Simulation summary

Calculations on an isolated pair of neutral He and Ru atoms (lowest electronic state found, spin-unrestricted) with scalar-relativistic r²SCAN yield an expectation value of S² (0.7 Å apart) of 2.01, an expectation value of S² (0.8 Å apart) of 2.01, an expectation value of S² (0.9 Å apart) of 2.01, an expectation value of S² (1 Å apart) of 2.00, an expectation value of S² (1.1 Å apart) of 2.00 and an expectation value of S² (1.2 Å apart) of 2.00.
With scalar-relativistic r²SCAN, we obtain for the isolated neutral H–Hf diatomic system (most stable electronic state found within the spin-unrestricted approach) an expectation value of S² (0.3 Å apart) of 4.21, an expectation value of S² (0.35 Å apart) of 4.16, an expectation value of S² (0.4 Å apart) of 4.08, an expectation value of S² (0.45 Å apart) of 3.96, an expectation value of S² (0.5 Å apart) of 3.77 and an expectation value of S² (0.6 Å apart) of 0.89.
With scalar-relativistic r²SCAN, we obtain for the isolated neutral Ni–Sb diatomic system (most stable electronic state found within the spin-unrestricted approach) an expectation value of S² (0.3 Å apart) of 0.75, an expectation value of S² (0.35 Å apart) of 0.75, an expectation value of S² (0.4 Å apart) of 0.75, an expectation value of S² (0.45 Å apart) of 0.76, an expectation value of S² (0.5 Å apart) of 0.76 and an expectation value of S² (0.6 Å apart) of 0.76.
Calculations on the isolated neutral He–Bi diatomic system (most stable electronic state found within the spin-unrestricted approach) with scalar-relativistic r²SCAN yield an expectation value of S² (2.4 Å apart) of 3.75, an expectation value of S² (2.6 Å apart) of 3.75, an expectation value of S² (2.8 Å apart) of 3.75, an expectation value of S² (3 Å apart) of 3.75 and an expectation value of S² (3.25 Å apart) of 3.75.
With scalar-relativistic r²SCAN, we obtain for the isolated neutral Kr–Xe diatomic system (most stable electronic state found within the spin-unrestricted approach) an expectation value of S² (2.2 Å apart) of 0.00, an expectation value of S² (2.4 Å apart) of 0.00, an expectation value of S² (2.6 Å apart) of 0.00, an expectation value of S² (2.8 Å apart) of 0.00, an expectation value of S² (3 Å apart) of 0.00 and an expectation value of S² (3.25 Å apart) of 0.00.
Calculations on an isolated pair of neutral In and Bi atoms (lowest electronic state found, spin-unrestricted) with scalar-relativistic r²SCAN yield an expectation value of S² (0.4 Å apart) of 2.00, an expectation value of S² (0.45 Å apart) of 1.00, an expectation value of S² (0.5 Å apart) of 1.00, an expectation value of S² (0.6 Å apart) of 6.01, an expectation value of S² (0.7 Å apart) of 2.01 and an expectation value of S² (0.8 Å apart) of 2.01.
Calculations on the isolated neutral Si–Sb diatomic system (most stable electronic state found within the spin-unrestricted approach) with scalar-relativistic r²SCAN yield an expectation value of S² (0.7 Å apart) of 0.75, an expectation value of S² (0.8 Å apart) of 0.75, an expectation value of S² (0.9 Å apart) of 0.75, an expectation value of S² (1 Å apart) of 0.75, an expectation value of S² (1.1 Å apart) of 0.76 and an expectation value of S² (1.2 Å apart) of 0.76.
Calculations on an isolated pair of neutral K and Au atoms (lowest electronic state found, spin-unrestricted) with scalar-relativistic r²SCAN yield an expectation value of S² (2.2 Å apart) of 0.00 and an expectation value of S² (2.4 Å apart) of 0.00.
Calculations on the isolated neutral Br–Ta diatomic system (most stable electronic state found within the spin-unrestricted approach) with scalar-relativistic r²SCAN yield an expectation value of S² (0.35 Å apart) of 0.00, an expectation value of S² (0.4 Å apart) of 2.01, an expectation value of S² (0.45 Å apart) of 2.00, an expectation value of S² (0.5 Å apart) of 0.00, an expectation value of S² (0.6 Å apart) of 0.00 and an expectation value of S² (0.7 Å apart) of 0.00.
With scalar-relativistic r²SCAN, we obtain for the isolated neutral Xe–Lu diatomic system (most stable electronic state found within the spin-unrestricted approach) an expectation value of S² (2.6 Å apart) of 0.94, an expectation value of S² (2.8 Å apart) of 0.92, an expectation value of S² (3 Å apart) of 0.91, an expectation value of S² (3.25 Å apart) of 0.90, an expectation value of S² (3.5 Å apart) of 0.90 and an expectation value of S² (3.75 Å apart) of 0.89.
With scalar-relativistic r²SCAN, we obtain for an isolated pair of neutral P and Ru atoms (lowest electronic state found, spin-unrestricted) an expectation value of S² (0.5 Å apart) of 3.75, an expectation value of S² (0.6 Å apart) of 3.76, an expectation value of S² (0.7 Å apart) of 3.76, an expectation value of S² (0.8 Å apart) of 3.76, an expectation value of S² (0.9 Å apart) of 3.76 and an expectation value of S² (1 Å apart) of 0.76.
With scalar-relativistic r²SCAN, we obtain for the isolated neutral P–Sn diatomic system (most stable electronic state found within the spin-unrestricted approach) an expectation value of S² (0.25 Å apart) of 0.75, an expectation value of S² (0.3 Å apart) of 0.75, an expectation value of S² (0.35 Å apart) of 0.75, an expectation value of S² (0.4 Å apart) of 3.76, an expectation value of S² (0.45 Å apart) of 0.76 and an expectation value of S² (0.5 Å apart) of 0.76.
Calculations on the isolated neutral In–Lu diatomic system (most stable electronic state found within the spin-unrestricted approach) with scalar-relativistic r²SCAN yield an expectation value of S² (0.4 Å apart) of 6.01, an expectation value of S² (0.45 Å apart) of 6.01, an expectation value of S² (0.5 Å apart) of 6.01, an expectation value of S² (0.6 Å apart) of 12, an expectation value of S² (0.7 Å apart) of 6.01 and an expectation value of S² (0.8 Å apart) of 6.01.
Calculations on an isolated pair of neutral As and Cd atoms (lowest electronic state found, spin-unrestricted) with scalar-relativistic r²SCAN yield an expectation value of S² (0.7 Å apart) of 0.75, an expectation value of S² (0.8 Å apart) of 0.75, an expectation value of S² (0.9 Å apart) of 0.75, an expectation value of S² (1 Å apart) of 0.76, an expectation value of S² (1.1 Å apart) of 0.75 and an expectation value of S² (1.2 Å apart) of 0.75.
Calculations on the isolated neutral Y–Cs diatomic system (most stable electronic state found within the spin-unrestricted approach) with scalar-relativistic r²SCAN yield an expectation value of S² (0.35 Å apart) of 2.01, an expectation value of S² (0.4 Å apart) of 2.01, an expectation value of S² (0.45 Å apart) of 2.01, an expectation value of S² (0.5 Å apart) of 2.09, an expectation value of S² (0.6 Å apart) of 1.05 and an expectation value of S² (0.7 Å apart) of 0.00.
With scalar-relativistic r²SCAN, we obtain for the isolated neutral S–Sc diatomic system (most stable electronic state found within the spin-unrestricted approach) an expectation value of S² (0.45 Å apart) of 0.76, an expectation value of S² (0.5 Å apart) of 0.84, an expectation value of S² (0.6 Å apart) of 3.76, an expectation value of S² (0.7 Å apart) of 8.76, an expectation value of S² (0.8 Å apart) of 3.76 and an expectation value of S² (0.9 Å apart) of 3.75.
With scalar-relativistic r²SCAN, we obtain for the isolated neutral Mn–Zn diatomic system (most stable electronic state found within the spin-unrestricted approach) an expectation value of S² (0.6 Å apart) of 3.76, an expectation value of S² (0.7 Å apart) of 3.76, an expectation value of S² (0.8 Å apart) of 3.76, an expectation value of S² (0.9 Å apart) of 3.75, an expectation value of S² (1 Å apart) of 0.78 and an expectation value of S² (1.1 Å apart) of 1.20.
Calculations on the isolated neutral Ne–Ni diatomic system (most stable electronic state found within the spin-unrestricted approach) with scalar-relativistic r²SCAN yield an expectation value of S² (0.15 Å apart) of 0.00, an expectation value of S² (0.2 Å apart) of 0.00, an expectation value of S² (0.25 Å apart) of 0.00, an expectation value of S² (0.3 Å apart) of 2.01, an expectation value of S² (0.35 Å apart) of 0.00 and an expectation value of S² (0.4 Å apart) of 0.00.
Calculations on an isolated pair of neutral Cl and Ti atoms (lowest electronic state found, spin-unrestricted) with scalar-relativistic r²SCAN yield an expectation value of S² (0.5 Å apart) of 3.76, an expectation value of S² (0.6 Å apart) of 3.76, an expectation value of S² (0.7 Å apart) of 1.12, an expectation value of S² (0.8 Å apart) of 8.75, an expectation value of S² (0.9 Å apart) of 8.75 and an expectation value of S² (1 Å apart) of 8.75.
With scalar-relativistic r²SCAN, we obtain for the isolated neutral Be–Pt diatomic system (most stable electronic state found within the spin-unrestricted approach) an expectation value of S² (1 Å apart) of 0.00, an expectation value of S² (1.1 Å apart) of 0.00, an expectation value of S² (1.2 Å apart) of 0.00, an expectation value of S² (1.3 Å apart) of 0.00, an expectation value of S² (1.4 Å apart) of 0.00 and an expectation value of S² (1.5 Å apart) of 0.00.
With scalar-relativistic r²SCAN, we obtain for the isolated neutral Te–I diatomic system (most stable electronic state found within the spin-unrestricted approach) an expectation value of S² (2.4 Å apart) of 0.76.
With scalar-relativistic r²SCAN, we obtain for an isolated pair of neutral Hg and Bi atoms (lowest electronic state found, spin-unrestricted) an expectation value of S² (1 Å apart) of 0.75, an expectation value of S² (1.1 Å apart) of 0.75, an expectation value of S² (1.2 Å apart) of 0.75, an expectation value of S² (1.3 Å apart) of 0.76, an expectation value of S² (1.4 Å apart) of 0.75 and an expectation value of S² (1.5 Å apart) of 0.75.
Calculations on an isolated pair of neutral Ge and Cd atoms (lowest electronic state found, spin-unrestricted) with scalar-relativistic r²SCAN yield an expectation value of S² (0.8 Å apart) of 0.00, an expectation value of S² (0.9 Å apart) of 0.00, an expectation value of S² (1 Å apart) of 2.01, an expectation value of S² (1.1 Å apart) of 2.01, an expectation value of S² (1.2 Å apart) of 2.01 and an expectation value of S² (1.3 Å apart) of 2.01.
With scalar-relativistic r²SCAN, we obtain for an isolated pair of neutral Ca and Ta atoms (lowest electronic state found, spin-unrestricted) an expectation value of S² (0.3 Å apart) of 0.76, an expectation value of S² (0.35 Å apart) of 0.79, an expectation value of S² (0.4 Å apart) of 0.77, an expectation value of S² (0.45 Å apart) of 0.77, an expectation value of S² (0.5 Å apart) of 0.76 and an expectation value of S² (0.6 Å apart) of 0.76.
Calculations on the isolated neutral Be–Hg diatomic system (most stable electronic state found within the spin-unrestricted approach) with scalar-relativistic r²SCAN yield an expectation value of S² (1.6 Å apart) of 0.00, an expectation value of S² (1.8 Å apart) of 0.00, an expectation value of S² (2 Å apart) of 0.00, an expectation value of S² (2.2 Å apart) of 0.00, an expectation value of S² (2.4 Å apart) of 0.00 and an expectation value of S² (2.6 Å apart) of 0.00.
Calculations on the isolated neutral He–Al diatomic system (most stable electronic state found within the spin-unrestricted approach) with scalar-relativistic r²SCAN yield an expectation value of S² (2 Å apart) of 0.77, an expectation value of S² (2.2 Å apart) of 0.76, an expectation value of S² (2.4 Å apart) of 0.76, an expectation value of S² (2.6 Å apart) of 0.76 and an expectation value of S² (2.8 Å apart) of 0.76.
With scalar-relativistic r²SCAN, we obtain for an isolated pair of neutral Se atoms (lowest electronic state found, spin-unrestricted) an expectation value of S² (0.25 Å apart) of 2.00, an expectation value of S² (0.3 Å apart) of 0.00, an expectation value of S² (0.35 Å apart) of 0.00, an expectation value of S² (0.4 Å apart) of 0.00, an expectation value of S² (0.45 Å apart) of 0.00 and an expectation value of S² (0.5 Å apart) of 0.00.
Calculations on the isolated neutral Br–Bi diatomic system (most stable electronic state found within the spin-unrestricted approach) with scalar-relativistic r²SCAN yield an expectation value of S² (0.8 Å apart) of 2.03, an expectation value of S² (0.9 Å apart) of 2.02, an expectation value of S² (1 Å apart) of 2.02, an expectation value of S² (1.1 Å apart) of 2.01, an expectation value of S² (1.2 Å apart) of 2.01 and an expectation value of S² (1.3 Å apart) of 2.01.
Calculations on an isolated pair of neutral Si and Se atoms (lowest electronic state found, spin-unrestricted) with scalar-relativistic r²SCAN yield an expectation value of S² (1.8 Å apart) of 0.00 and an expectation value of S² (2 Å apart) of 0.00.
Calculations on the isolated neutral F–Ni diatomic system (most stable electronic state found within the spin-unrestricted approach) with scalar-relativistic r²SCAN yield an expectation value of S² (1.5 Å apart) of 0.92.
Calculations on the isolated neutral S–Sn diatomic system (most stable electronic state found within the spin-unrestricted approach) with scalar-relativistic r²SCAN yield an expectation value of S² (2 Å apart) of 0.00.
With scalar-relativistic r²SCAN, we obtain for an isolated pair of neutral S and Cd atoms (lowest electronic state found, spin-unrestricted) an expectation value of S² (0.6 Å apart) of 0.00, an expectation value of S² (0.7 Å apart) of 0.00, an expectation value of S² (0.8 Å apart) of 0.00, an expectation value of S² (0.9 Å apart) of 0.00, an expectation value of S² (1 Å apart) of 0.00 and an expectation value of S² (1.1 Å apart) of 0.00.